Compound; Space group; Theory; Mean free-carrier plasma frequency ω_pl [eV]
LuOs₂Al₁₀; Cmcm, No. 63; r²SCAN, from the Fermi surface; 2.11
PbTaSe₂; P6̄m2, No. 187; r²SCAN+rVV10, from the Fermi surface; 4.00
Sc2PdGe; P21/m; r²SCAN, from the Fermi surface; 1.75
TbAl₂Ge₂; P3̄m1, No. 164; r²SCAN+rVV10, from the Fermi surface; 4.88
Ti₂Sn₃; P4/m, No. 83; r²SCAN, from the Fermi surface; 1.92
V₂GaN; P6₃/mmc, No. 194; r²SCAN, from the Fermi surface; 2.77
YCuSi₂; Cmcm, No. 63; r²SCAN, from the Fermi surface; 3.74
ZrNb₂H₆; Immm, No. 71; r²SCAN+rVV10, from the Fermi surface; 4.10
Pd₅B₃; I4/mcm, No. 140; r²SCAN, from the Fermi surface; 3.43
gamma titanium aluminide; -; r²SCAN, from the Fermi surface; 4.24
HfZrN; Cmmm, No. 65; r²SCAN, from the Fermi surface; 4.01
Y₃HfN₄; Pm3̄m, No. 221; r²SCAN, from the Fermi surface; 4.69
Mg3Au2; I4/mmm; r²SCAN, from the Fermi surface; 7.69
Ta₃Mo; Fm3̄m, No. 225; r²SCAN, from the Fermi surface; 8.36
Ba₃ReN₄; Pmn2₁, No. 31; r²SCAN, from the Fermi surface; 0.46
Mo₂IrB₂; Pnnm, No. 58; r²SCAN, from the Fermi surface; 3.41
Sc₅As₄Te; Immm, No. 71; r²SCAN+rVV10, from the Fermi surface; 3.10
Li₆TlPb₃; P2₁/m, No. 11; r²SCAN, from the Fermi surface; 3.53
YAl; Cmcm; r²SCAN, from the Fermi surface; 3.23
Ba2RhAu; Amm2; r²SCAN+rVV10, from the Fermi surface; 1.70
BaZnSi; P6₃/mmc, No. 194; r²SCAN, from the Fermi surface; 2.01
RbIr4Sb12; Im-3; r²SCAN, from the Fermi surface; 1.89
NbMoB; Cmcm; r²SCAN, from the Fermi surface; 4.52
Ag2TeS2; C2/m; r²SCAN+rVV10, from the Fermi surface; 2.63